First-principles data

C2I4O2Pt2 [C2/c, monoclinic], -2.25% equibiaxial strain in (001), other strain components zero by r²SCAN+D3(BJ) (remark: doubtful) => direction-averaged hole mass m_h (harmonic mean) 2.046 mₑ
lead zirconate [Amm2, orthorhombic], +0.75% uniaxial deformation along [001] by AK13 => direction-averaged hole mass m_h (harmonic mean) 0.779 mₑ
BIn3N8Y4 [P3m1, trigonal], P = 5 GPa by DFT (PBEsol) (remark: doubtful: the gap is so narrow that the bands may be inverted) => direction-averaged hole mass m_h (harmonic mean) 4.362 mₑ
Ba3CaS4 [Pmma] by DFT (r2SCAN) => direction-averaged hole mass m_h (harmonic mean) 0.633 mₑ, ΔE vs. P4/mmm order -2.014 meV per atom
F2Hf2NbO8V [Cm, monoclinic], P = 4 GPa by DFT (PBEsol) (remark: doubtful) => direction-averaged hole mass m_h (harmonic mean) 6.985 mₑ
hexagonal lanthanum oxide, +2.4% [0001]/[1-100] shear strain by DFT (PBEsol) (remark: doubtful) => direction-averaged hole mass m_h (harmonic mean) 1.516 mₑ
spinel magnesium orthogermanate, P = 7.5 GPa by DFT (PBEsol) (remark: doubtful) => direction-averaged hole mass m_h (harmonic mean) 0.902 mₑ
LiNa2SbTe4 [I-4, tetragonal] by WC (remark: doubtful: the gap is so narrow that the bands may be inverted) => direction-averaged hole mass m_h (harmonic mean) 0.642 mₑ
rhombohedral KNbO3 [R3m], -4.5% biaxial strain in the (11-20) plane by r²SCAN+D3(BJ) (remark: doubtful) => direction-averaged hole mass m_h (harmonic mean) 1.428 mₑ
Mg5Se4SnTe2 [P3m1, trigonal] by EV93 => direction-averaged hole mass m_h (harmonic mean) 2.112 mₑ
CdSiN2 [I-42d], +1.2% biaxial strain in the (001) plane by DFT (PBEsol) => direction-averaged hole mass m_h (harmonic mean) 1.007 mₑ, energy difference ΔE with respect to the unstrained lattice 2.102 meV per atom, average of the two in-plane principal stresses (tension taken as positive) 2.405 GPa
AgI4Li3 [Amm2, orthorhombic] by DFT (r2SCAN) => direction-averaged hole mass m_h (harmonic mean) 0.891 mₑ